Computed values

Formula  Space group  Method  Remark  mh* (harmonic average over directions) [m₀]
La2SeSO6Cl2  Pm  r²SCAN  doubtful  7.295